InGaZnO₄ (amorphous), O atom (bonded to 2 In and 1 Ga at 1.83 to 2.10 Å), quenched structure 6, no defects / r2SCAN (remark: such values missed their lab check; a learned potential made the glass) / quadrupole coupling C_Q of ¹⁷O: 3.96 MHz / field-gradient asymmetry η: 0.23